Compound  Space group  Case  Functional  Remark  Mean atomic volume [Å³/atom]
Sr2ZrSnO6  Pmm2  at 6 GPa  PET-MAD-S 1.6 (machine-learned potential)  doubtful  13.4
TiHfPb₂O₆  P4/mmm, #123  1.5 GPa  DFT (PBEsol)  -  12.9
Ni₄Fe₃Mn₃  P4/mmm, #123  -  DFT (PBEsol)  doubtful  10.5
Cu₃Co₃Sb₂  P4mm, #99  -  PET-OMat-S (machine-learned potential)  -  13.6